{"formula": "a-Si3N4 with 4.3 NH2/nm² and 4.3 NH/nm²", "case": "surface N atom (bonded to 4 Si; 4.0 Å below the adsorbate-free surface's top heavy atom) beside reacted NF3 (split into N2 (with N from the slab, with no bond to the surface), 2 × F (on Si) and HF (with H from the slab, with no bond to the surface)), adsorbed at a surface density of 0.86 × 10¹⁴ per cm²", "xc": "HSE06 ΔSCF on r²SCAN+rVV10 geometries", "remark": "its lab check passed, but had no case like this; one small patch, and a learned potential made the glass; the surface is metastable, as it has a lower form; other products may be lower", "N 1s core ionization energy (relative to the vacuum level of the surface with no adsorbate, calibrated using one experimental peak) [eV]": 401.91, "XPS chemical shift of N 1s from the substrate component [eV]": 0.84}
{"formula": "amorphous SiO2 after drying, with 1.4 free OH/nm² and exposed, strained Si centers", "case": "N atom (in C2H6N; bonded to 2 C, and to Si of the surface) of reacted ZrCp(NMe2)3 (split into C9H17N2Zr (on O) and C2H6N (on Si)), adsorbed at a surface density of 0.69 × 10¹⁴ per cm²", "xc": "PBEsol ΔSCF on r²SCAN+rVV10 geometries", "remark": "its lab check passed, but had no case like this; one small patch, and a learned potential made the glass; the surface is metastable, as it has a lower form; other products may be lower", "N 1s core ionization energy (relative to the vacuum level of the surface with no adsorbate, calibrated using one experimental peak) [eV]": 404.27}